1. bare Mo(110), surface Mo atom (bonded to H and 10 Mo, and to Si of the adsorbate; level with the adsorbate-free surface's top heavy atom) beside the adsorbed product of the step SiH2Cl* → SiH2* + Cl* (earlier: SiH2Cl2 dissociates at its bond to Cl), coverage 0.89 per nm²: r²SCAN ΔSCF on r²SCAN+rVV10 geometries (remark: its lab check passed, but had no case like this; the product may have lower forms) Fermi-referenced Mo 3d5/2 XPS binding energy calibrated to a single measured peak 227.63 eV, Mo 3d5/2 relative binding energy (substrate line set to zero) -0.27 eV, ΔBE_initial(Mo 3d5/2) vs. substrate peak -0.25 eV, final-state contribution to the Mo 3d5/2 core-level shift relative to the substrate peak -0.02 eV